Formula  Space group  Theory  Result  experiment
Cr3+-doped Cs₂KYCl₆ compressed to 1 GPa  -  Ours   and PySCF (cRPA)  ⁴A_2g → ²E_g excitation energy 1.265 eV; E_abs(⁴T_2) 1.142 eV; Stokes shift of the ⁴T_2 band 0.205 eV; emission energy 0.9372 eV  -
rhombohedral lanthanum oxyfluoride  R3̄m  r²SCAN+rVV10  mass per unit volume 5.88 g/cc; cohesive energy per atom 6.74 eV/atom  LaOF (phase not stated): density = 6.02 g/cm³
(111)-oriented germanium with a mixed monolayer (⅓ SH, ⅔ H) under an applied strain of −2%  -  Ours   (r²SCAN)  IP 4.56 eV; electron affinity energy 4.23 eV  -
La2CuO4  Cmce  r2SCAN  calculated direct band gap 0.99 eV  -
Rb3Ba5Au10Sn2  R-3m  PBE  magnetic moment 0.00 μ_B/atom  -
WOs₂  Cmcm  r2SCAN  V/N 14.7 Å³/atom  -
Pt₂I₃Cl  P2₁/c  r²SCAN+rVV10  mass per unit volume 7.44 g/cc; cohesive energy per atom 3.24 eV/atom  -
Ac3SbSe3  C2  r²SCAN+rVV10  E_f -2.13 eV/atom  -